Computed values

Sr2Cu2AsP in P-6m2 by r2SCAN meta-GGA -> 11 component of the elastic stiffness tensor in Voigt notation 156 GPa, 12 component of the elastic stiffness tensor in Voigt notation 36.9 GPa, 13 component of the elastic stiffness tensor in Voigt notation 33.9 GPa, 33 component of the elastic stiffness tensor in Voigt notation 102 GPa, 44 component of the elastic stiffness tensor in Voigt notation 41.3 GPa
ZrSeSI2 in #2 by r2SCAN+rVV10 -> average net Bader charge per Zr atom 1.97 e, average net Bader charge per Se atom -0.29 e, average net Bader charge per S atom -0.62 e, average net Bader charge per I atom -0.53 e